Calculations on BiCoO2S [P4mm] with r2SCAN+rVV10 (remark: doubtful: it includes the strain energy of another functional's geometry) yield a formation energy of -0.91 eV per atom.
With revPBE, we obtain for ordered AlAs₀.₅Sb₀.₅ [P-4m2] (biaxially strained by +3% in the (001) plane) a calculated Eg^dir of 0.598 eV.
Calculations on GeGa₂Te₄ [R-3m] with rev-vdW-DF2 yield a D(E) averaged from about 0.2 eV below to about 0.2 eV above EF of 0.552 states/eV per atom.
With HSE06, we obtain for GeSc₂Se₂Te₂ [I-4m2] a calculated Eg^dir of 1.230 eV.
Calculations on ordered Ga₀.₇₅Al₀.₂₅N [Pm] (biaxially strained by -1.5% in the (001) plane) with PBE+D3(BJ) yield a directionally averaged hole effective mass (harmonic mean) of 0.536 m₀.
Calculations on GeHf5N8 [Pm] with MACE-MPA-0 (machine-learned potential) (remark: without LO-TO splitting) yield a maximum zone-center phonon frequency (no LO-TO splitting) of 698 cm^-1.
With PBE, we obtain for BaPb2Sn3O9 [P4/mmm] (+2% biaxial strain in the (001) plane) a me* of 0.18 m₀.
With PBE, we obtain for InTe [P63/mmc] (remark: doubtful) a mean Fermi speed of 6.967 10⁵ m/s and a ΔE relative to the B1 phase of 15.61 meV/atom.